Computed values

| Formula | Case | Theory | Remark | Result |
|---|---|---|---|---|
| amorphous HfO<sub>2</sub> with 6.7 OH/nm² | reaction O-H* + Hf(NMe2)4 → O-Hf(NMe2)3* + HNMe2 (Hf(NMe2)4 = tetrakis(dimethylamido)hafnium) at a full inhibitor layer of phenylphosphonic acid (bound by PhPO3H2 + OH* → PC6H5O3* + H* + H2O; 3.3 per nm²), 1.19 nm² supercell | rev-vdW-DF2//r²SCAN+rVV10 | not checked against measurements; a lower path may exist; one patch of a glass that a learned potential made | transition-state energy relative to the separated reactants 1.87 eV; energy barrier with respect to the adsorbed state 2.70 eV; change in transition-state energy on inhibition, inhibited minus uninhibited, most favourable site on each surface 3.54 eV |
| clean ruthenium (0001) surface | reaction HfCl4 → HfCl3* + Cl* at a full inhibitor layer of 1,2-ethanedithiol (bound by ethanedithiol → C2H5S2* + ½ H2; 3.2 per nm²), less one molecule per cell,, 1.57 nm² supercell | r²SCAN+rVV10 | not checked against measurements; from a constrained structure, not a true saddle | transition-state energy relative to the separated reactants -2.77 eV; energy barrier with respect to the adsorbed state 0.13 eV; change in transition-state energy on inhibition, inhibited minus uninhibited, most favourable site on each surface 0.05 eV |
| amorphous SiO2 with 4.1 OH per nm² | reaction O-H* + HfCp(NMe2)3 → O-Hf(C5H5)(NMe2)2* + HNMe2 (HfCp(NMe2)3 = (cyclopentadienyl)tris(dimethylamido)hafnium) at a full inhibitor layer of CF3COOH (bound by CF3COOH + OH* → C2O2F3* + H2O; 3.4 per nm²), less one molecule per cell,, 1.45 nm² cell | HSE06-D3(BJ)//r²SCAN+rVV10 | not checked against measurements; one patch of a glass that a learned potential made; the slab has a lower form | transition-state energy relative to the separated reactants -0.64 eV; change in transition-state energy on inhibition, inhibited minus uninhibited, most favourable site on each surface 1.03 eV; ΔE<sub>r</sub> for forming the adsorbed products from the non-interacting reactants -1.00 eV; ΔE<sub>rxn</sub> (separated reactants → separated products) -0.89 eV |
| clean tungsten (110) surface | reaction MoO2(acac)2 → C10H13MoO6* + H* (by C-H scission; MoO2(acac)2 = bis(acetylacetonato)dioxomolybdenum) at a full inhibitor layer of butanethiol (bound by BuSH → C4H9S* + ½ H2; 6.1 per nm²), less one molecule per cell,, 1.48 nm² supercell | optB88-vdW//r²SCAN+rVV10 | not checked against measurements; an unconfirmed saddle; the reference layer relaxed to a lower form | transition-state energy relative to the separated reactants 0.43 eV; energy barrier with respect to the adsorbed state 1.58 eV; change in transition-state energy on inhibition, inhibited minus uninhibited, most favourable site on each surface 5.61 eV |